DFT results

wet-chemical oxidation of the Ge–Ge bond in the germanium model GeH2(GeH3)-GeH3 with aqueous Cl2 as the oxidant (one-step oxidation, [etchant] = 1 M, 3 extra explicit H2O) was studied in PBE0-D3(BJ)/SMD//B3LYP-D4 (remark: this method missed its lab check; ωB97M-V's barriers for Ge and SiGe are far above those from measured etch rates), where its largest free energy barrier at 25 °C measured from the reactants or any preceding minimum equals 72.9 kJ mol⁻¹ and its log10(k_Eyring/s⁻¹) per bond at 25 °C with 1 mol/L etchant equals 0.0.
Within binary-encounter-Bethe (BEB) theory on Hartree-Fock orbitals with an ωB97M-V threshold, gaseous TiMe3 (name: trimethyltitanium) (remark: not checked against measurements; Hartree-Fock's electronic state may differ from DFT's) is found to have an electron-impact ionization rate constant (Maxwellian EEDF, T_e = 2 eV) of 5.2e-16 m³/s, an electron-impact ionization rate constant (Maxwellian EEDF, T_e = 3 eV) of 3.5e-15 m³/s, an electron-impact ionization rate constant (Maxwellian EEDF, T_e = 5 eV) of 2e-14 m³/s and an electron-impact ionization rate constant (Maxwellian EEDF, T_e = 10 eV) of 9.9e-14 m³/s.
An In atom (bonded to 6 O; 3.43 Å from the defect) at an O vacancy holding two H (charge +2; as one H on metal and a hydroxyl; the missing O was bonded to 3 In; nearest metals In at 1.8 Å, In at 2.2 Å, In at 2.3 Å, In at 3.7 Å and In at 3.7 Å) in amorphous InGaO_x (In/Ga = 3/1) was studied in HSE06 on r2SCAN geometries (remark: such values missed their lab check, which had only other elements; a learned potential made the glass), where its quadrupole coupling constant C_Q of ¹¹⁵In equals 183 MHz.
Within HSE06 hybrid DFT, FeB-type hafnium monosilicide (r²SCAN geometry, b < c < a setting) is found to have a ballistic conductance per unit area across the (111) plane of 0.232 ×10¹⁵ S/m².